Simulation summary

[Ru(C<sub>2</sub>H<sub>3</sub>N<sub>3</sub>)<sub>2</sub>(H<sub>2</sub>O)<sub>4</sub>]³⁺ complex in water, octahedral, doublet, ligand bound by 2 ring N, protonated at ring N ×2; ligand, in any protonation state: 1,2,4-triazole / ωB97M-V/SMD//B3LYP-D4 with no outer waters / orbital energy of the HOMO: -10.441 eV / lowest unoccupied molecular orbital (LUMO) energy (state may be diffuse): -2.019 eV / solvation energy ΔE<sub>solv</sub> in implicit solvent: -1627.5 kJ/mol / μ (center-of-mass origin): 3.12 D
[Ni(C<sub>6</sub>H<sub>4</sub>O<sub>2</sub>)(H<sub>2</sub>O)<sub>4</sub>] species in an aqueous medium, octahedral, triplet, ligand bound by 2 phenolic O; ligand, in any protonation state: catecholate / ωB97M-V/SMD//B3LYP-D4 with no outer waters (remark: a structure keeps a stray imaginary mode) / orbital energy of the HOMO: -6.945 eV / lowest unoccupied molecular orbital (LUMO) energy (state may be diffuse): 0.591 eV / solvation energy ΔE<sub>solv</sub> in implicit solvent: -188.7 kJ/mol / molecular dipole moment: 12.73 D
aqueous [TiO(H3SiO4)2(H2O)3], distorted octahedral, singlet, ligand bound by 2 O, protonated at O ×6; ligand, in any protonation state: silicate / ωB97M-V/SMD//B3LYP-D4 with no outer waters / orbital energy of the HOMO: -10.625 eV / lowest unoccupied molecular orbital (LUMO) energy (state may be diffuse): 0.425 eV / solvation energy ΔE<sub>solv</sub> in implicit solvent: -261.4 kJ/mol / molecular dipole moment: 16.41 D
aqueous [Te(C<sub>6</sub>H<sub>5</sub>O<sub>7</sub>)(OH)<sub>4</sub>]⁻ ion, octahedral, singlet, ligand bound by 1 alcohol O and 1 carboxyl O, protonated at carboxyl O; ligand, in any protonation state: citrate / ωB97M-V/SMD//B3LYP-D4 with no outer waters / orbital energy of the HOMO: -10.015 eV / lowest unoccupied molecular orbital (LUMO) energy (state may be diffuse): -0.627 eV / solvation energy ΔE<sub>solv</sub> in implicit solvent: -291.2 kJ/mol / μ (center-of-mass origin): 17.10 D
aqueous [Cr(C6H5O7)(H2O)3], octahedral, quartet, ligand bound by 1 alcohol O and 2 carboxyl O, protonated at carboxyl O; ligand, in any protonation state: citrate / ωB97M-V/SMD//B3LYP-D4 with no outer waters / orbital energy of the HOMO: -9.600 eV / lowest unoccupied molecular orbital (LUMO) energy (state may be diffuse): 0.513 eV / solvation energy ΔE<sub>solv</sub> in implicit solvent: -309.6 kJ/mol / molecular dipole moment: 24.14 D
[Au(C<sub>2</sub>H<sub>8</sub>NO)(OH)(H<sub>2</sub>O)<sub>2</sub>]³⁺ complex in water, square planar, singlet, ligand bound by 1 amine N, protonated at alcohol O ×2; ligand, in any protonation state: ethanolamine / ωB97M-V/SMD//B3LYP-D4 with no outer waters (remark: a structure keeps a stray imaginary mode) / orbital energy of the HOMO: -12.260 eV / lowest unoccupied molecular orbital (LUMO) energy (state may be diffuse): -2.308 eV / solvation energy ΔE<sub>solv</sub> in implicit solvent: -1903.7 kJ/mol / μ (center-of-mass origin): 4.56 D
hydrated C<sub>6</sub>H<sub>6</sub>NO<sub>2</sub>⁺ ion in solution, singlet, protonated at carboxyl O and ring N; ligand, in any protonation state: picolinate / ωB97M-V/SMD//B3LYP-D4 with no outer waters / orbital energy of the HOMO: -10.840 eV / lowest unoccupied molecular orbital (LUMO) energy (state may be diffuse): -0.803 eV / solvation energy ΔE<sub>solv</sub> in implicit solvent: -257.7 kJ/mol / μ (center-of-mass origin): 5.08 D
aqueous species Sr(C<sub>2</sub>H<sub>3</sub>O<sub>2</sub>)(H<sub>2</sub>O)<sub>8</sub>⁺, capped square antiprismatic, singlet, ligand bound by 1 carboxyl O; ligand, in any protonation state: acetate / ωB97M-V/SMD//B3LYP-D4 with no outer waters / orbital energy of the HOMO: -10.148 eV / lowest unoccupied molecular orbital (LUMO) energy (state may be diffuse): 0.350 eV / solvation energy ΔE<sub>solv</sub> in implicit solvent: -331.1 kJ/mol / μ (center-of-mass origin): 12.76 D
aqueous [Ag(C<sub>2</sub>O<sub>4</sub>)(H<sub>2</sub>O)<sub>2</sub>]⁻ ion, roughly tetrahedral, singlet, ligand bound by 2 carboxyl O; ligand, in any protonation state: oxalate / ωB97M-V/SMD//B3LYP-D4 with no outer waters / orbital energy of the HOMO: -8.902 eV / lowest unoccupied molecular orbital (LUMO) energy (state may be diffuse): 0.468 eV / solvation energy ΔE<sub>solv</sub> in implicit solvent: -456.1 kJ/mol / μ (center-of-mass origin): 27.42 D
[Ag(C<sub>3</sub>H<sub>4</sub>N<sub>2</sub>)(OH)] species in an aqueous medium, linear, singlet, ligand bound by 1 ring N, protonated at ring N; ligand, in any protonation state: pyrazole / ωB97M-V/SMD//B3LYP-D4 with no outer waters / orbital energy of the HOMO: -9.378 eV / lowest unoccupied molecular orbital (LUMO) energy (state may be diffuse): 0.803 eV / solvation energy ΔE<sub>solv</sub> in implicit solvent: -98.1 kJ/mol / molecular dipole moment: 12.13 D
[Ni(P<sub>2</sub>O<sub>7</sub>)(H<sub>2</sub>O)<sub>4</sub>]²⁻(aq), octahedral, triplet, ligand bound by 2 phosphoryl O; ligand, in any protonation state: pyrophosphate / ωB97M-V/SMD//B3LYP-D4 with no outer waters / orbital energy of the HOMO: -9.247 eV / lowest unoccupied molecular orbital (LUMO) energy (state may be diffuse): 0.707 eV / solvation energy ΔE<sub>solv</sub> in implicit solvent: -1070.4 kJ/mol / μ (center-of-mass origin): 31.00 D
aqueous [Fe(C6H5N3)(H2O)5]²⁺, octahedral, quintet, ligand bound by 1 ring N, protonated at ring N; ligand, in any protonation state: benzotriazole / ωB97M-V/SMD//B3LYP-D4 with no outer waters / orbital energy of the HOMO: -8.936 eV / lowest unoccupied molecular orbital (LUMO) energy (state may be diffuse): 0.171 eV / solvation energy ΔE<sub>solv</sub> in implicit solvent: -791.6 kJ/mol / μ (center-of-mass origin): 10.18 D
C<sub>2</sub>H<sub>4</sub>O<sub>2</sub>S(aq), singlet, protonated at carboxyl O and thiol S; ligand, in any protonation state: thioglycolate / ωB97M-V/SMD//B3LYP-D4 with no outer waters / orbital energy of the HOMO: -9.389 eV / lowest unoccupied molecular orbital (LUMO) energy (state may be diffuse): 0.869 eV / solvation energy ΔE<sub>solv</sub> in implicit solvent: -35.9 kJ/mol / molecular dipole moment: 3.49 D
aqueous [Zn(C2H7O7P2)(H2O)4]⁺, octahedral, singlet, ligand bound by 2 phosphoryl O, protonated at alcohol O and phosphoryl O ×3; ligand, in any protonation state: 1-hydroxyethane-1,1-diphosphonate / ωB97M-V/SMD//B3LYP-D4 with no outer waters / orbital energy of the HOMO: -10.231 eV / lowest unoccupied molecular orbital (LUMO) energy (state may be diffuse): 0.350 eV / solvation energy ΔE<sub>solv</sub> in implicit solvent: -371.8 kJ/mol / μ (center-of-mass origin): 15.19 D
C<sub>2</sub>H<sub>2</sub>O<sub>3</sub>²⁻(aq), singlet; ligand, in any protonation state: glycolate / ωB97M-V/SMD//B3LYP-D4 with no outer waters / orbital energy of the HOMO: -7.994 eV / lowest unoccupied molecular orbital (LUMO) energy (state may be diffuse): 1.280 eV / solvation energy ΔE<sub>solv</sub> in implicit solvent: -1003.6 kJ/mol / μ (center-of-mass origin): 3.89 D
aqueous [MoF(OH)<sub>3</sub>(H<sub>2</sub>O)<sub>2</sub>]⁻ ion, oct., spin mult. 4 / ωB97M-V/SMD//B3LYP-D4 with no outer waters / orbital energy of the HOMO: -6.883 eV / lowest unoccupied molecular orbital (LUMO) energy (state may be diffuse): 0.698 eV / solvation energy ΔE<sub>solv</sub> in implicit solvent: -432.1 kJ/mol / μ (center-of-mass origin): 12.94 D
aqueous [Co(C6H4NO2)(H2O)4]⁺, octahedral, quartet, ligand bound by 1 carboxyl O and 1 ring N; ligand, in any protonation state: picolinate / ωB97M-V/SMD//B3LYP-D4 with no outer waters / orbital energy of the HOMO: -9.751 eV / lowest unoccupied molecular orbital (LUMO) energy (state may be diffuse): 0.282 eV / solvation energy ΔE<sub>solv</sub> in implicit solvent: -411.4 kJ/mol / μ (center-of-mass origin): 19.97 D
[Ga(C<sub>3</sub>H<sub>2</sub>O<sub>4</sub>)(OH)(H<sub>2</sub>O)<sub>3</sub>] species in an aqueous medium, octahedral, singlet, ligand bound by 2 carboxyl O; ligand, in any protonation state: malonate / ωB97M-V/SMD//B3LYP-D4 with no outer waters / orbital energy of the HOMO: -10.023 eV / lowest unoccupied molecular orbital (LUMO) energy (state may be diffuse): 0.458 eV / solvation energy ΔE<sub>solv</sub> in implicit solvent: -269.9 kJ/mol / molecular dipole moment: 19.67 D
[SnCl(OH)<sub>3</sub>(H<sub>2</sub>O)<sub>2</sub>] species in an aqueous medium, singlet state, distorted octahedral geometry / ωB97M-V/SMD//B3LYP-D4 with no outer waters / orbital energy of the HOMO: -10.717 eV / lowest unoccupied molecular orbital (LUMO) energy (state may be diffuse): 0.124 eV / solvation energy ΔE<sub>solv</sub> in implicit solvent: -152.3 kJ/mol / molecular dipole moment: 9.71 D
InF<sub>6</sub>³⁻ (aq), geometry: octahedral, multiplicity: 1 / ωB97M-V/SMD//B3LYP-D4 with no outer waters / orbital energy of the HOMO: -10.944 eV / lowest unoccupied molecular orbital (LUMO) energy (state may be diffuse): 0.646 eV / solvation energy ΔE<sub>solv</sub> in implicit solvent: -1838.4 kJ/mol / μ (center-of-mass origin): 0.02 D
aqueous [Ce(C2HO4)(H2O)7]²⁺, capped square antiprismatic, doublet, ligand bound by 2 carboxyl O, protonated at carboxyl O; ligand, in any protonation state: oxalate / ωB97M-V/SMD//B3LYP-D4 with no outer waters / orbital energy of the HOMO: -9.172 eV / lowest unoccupied molecular orbital (LUMO) energy (state may be diffuse): 0.254 eV / solvation energy ΔE<sub>solv</sub> in implicit solvent: -1016.6 kJ/mol / μ (center-of-mass origin): 22.86 D
[Co(H<sub>2</sub>PO<sub>4</sub>)(H<sub>2</sub>O)<sub>5</sub>]2+ in water, octahedral, singlet, ligand bound by 1 phosphoryl O, protonated at phosphoryl O ×2; ligand, in any protonation state: phosphate / ωB97M-V/SMD//B3LYP-D4 with no outer waters / orbital energy of the HOMO: -11.403 eV / lowest unoccupied molecular orbital (LUMO) energy (state may be diffuse): -1.249 eV / solvation energy ΔE<sub>solv</sub> in implicit solvent: -971.3 kJ/mol / μ (center-of-mass origin): 15.45 D
aqueous species Al(C<sub>5</sub>H<sub>8</sub>NO<sub>4</sub>)(OH)(H<sub>2</sub>O)<sub>4</sub>⁺, octahedral, singlet, ligand bound by 1 carboxyl O, protonated at amine N; ligand, in any protonation state: L-glutamate / ωB97M-V/SMD//B3LYP-D4 with no outer waters / orbital energy of the HOMO: -10.213 eV / lowest unoccupied molecular orbital (LUMO) energy (state may be diffuse): 0.532 eV / solvation energy ΔE<sub>solv</sub> in implicit solvent: -397.2 kJ/mol / μ (center-of-mass origin): 13.86 D
[Ti(C<sub>7</sub>H<sub>5</sub>O<sub>2</sub>)(OH)<sub>3</sub>(H<sub>2</sub>O)<sub>2</sub>] species in an aqueous medium, distorted octahedral, singlet, ligand bound by 1 carboxyl O; ligand, in any protonation state: benzoate / ωB97M-V/SMD//B3LYP-D4 with no outer waters / orbital energy of the HOMO: -9.547 eV / lowest unoccupied molecular orbital (LUMO) energy (state may be diffuse): 0.245 eV / solvation energy ΔE<sub>solv</sub> in implicit solvent: -128.8 kJ/mol / molecular dipole moment: 8.02 D
aqueous [WO<sub>2</sub>(O<sub>2</sub>)(OH)]⁻ ion, roughly trigonal bipyramidal, singlet, ligand bound by 2 O; ligand, in any protonation state: peroxide / ωB97M-V/SMD//B3LYP-D4 with no outer waters / orbital energy of the HOMO: -9.678 eV / lowest unoccupied molecular orbital (LUMO) energy (state may be diffuse): 0.977 eV / solvation energy ΔE<sub>solv</sub> in implicit solvent: -268.4 kJ/mol / μ (center-of-mass origin): 3.67 D
[CrF<sub>3</sub>(H<sub>2</sub>O)<sub>3</sub>] species in an aqueous medium, oct., spin mult. 4 / ωB97M-V/SMD//B3LYP-D4 with no outer waters (remark: a structure keeps a stray imaginary mode) / orbital energy of the HOMO: -10.216 eV / lowest unoccupied molecular orbital (LUMO) energy (state may be diffuse): 0.575 eV / solvation energy ΔE<sub>solv</sub> in implicit solvent: -183.1 kJ/mol / molecular dipole moment: 9.14 D
aqueous [MgCl(H2O)5]⁺, octahedral, singlet / ωB97M-V/SMD//B3LYP-D4 with no outer waters / orbital energy of the HOMO: -9.872 eV / lowest unoccupied molecular orbital (LUMO) energy (state may be diffuse): 0.408 eV / solvation energy ΔE<sub>solv</sub> in implicit solvent: -374.9 kJ/mol / μ (center-of-mass origin): 14.96 D
[TaOCl<sub>2</sub>(OH)<sub>3</sub>]²⁻(aq), singlet state, distorted octahedral geometry / ωB97M-V/SMD//B3LYP-D4 with no outer waters / orbital energy of the HOMO: -9.427 eV / lowest unoccupied molecular orbital (LUMO) energy (state may be diffuse): 0.804 eV / solvation energy ΔE<sub>solv</sub> in implicit solvent: -790.0 kJ/mol / μ (center-of-mass origin): 3.12 D
[MoF<sub>5</sub>(H<sub>2</sub>O)]²⁻(aq), oct., spin mult. 4 / ωB97M-V/SMD//B3LYP-D4 with no outer waters / orbital energy of the HOMO: -6.711 eV / lowest unoccupied molecular orbital (LUMO) energy (state may be diffuse): 0.902 eV / solvation energy ΔE<sub>solv</sub> in implicit solvent: -949.3 kJ/mol / μ (center-of-mass origin): 10.11 D
[Ru(OH)<sub>4</sub>(H<sub>2</sub>O)<sub>2</sub>] species in an aqueous medium, S = 1 state in an octahedral environment / ωB97M-V/SMD//B3LYP-D4 with no outer waters / orbital energy of the HOMO: -9.593 eV / lowest unoccupied molecular orbital (LUMO) energy (state may be diffuse): -0.676 eV / solvation energy ΔE<sub>solv</sub> in implicit solvent: -168.4 kJ/mol / molecular dipole moment: 7.55 D
aqueous [SbF<sub>6</sub>]⁻ ion, geometry: octahedral, multiplicity: 1 / ωB97M-V/SMD//B3LYP-D4 with no outer waters / orbital energy of the HOMO: -13.484 eV / lowest unoccupied molecular orbital (LUMO) energy (state may be diffuse): -0.339 eV / solvation energy ΔE<sub>solv</sub> in implicit solvent: -188.9 kJ/mol / μ (center-of-mass origin): 0.00 D
hydrated C<sub>2</sub>H<sub>9</sub>N<sub>2</sub>⁺ ion in solution, singlet, protonated at amine N; ligand, in any protonation state: ethylenediamine / ωB97M-V/SMD//B3LYP-D4 with no outer waters / orbital energy of the HOMO: -9.733 eV / lowest unoccupied molecular orbital (LUMO) energy (state may be diffuse): 1.189 eV / solvation energy ΔE<sub>solv</sub> in implicit solvent: -287.6 kJ/mol / μ (center-of-mass origin): 4.80 D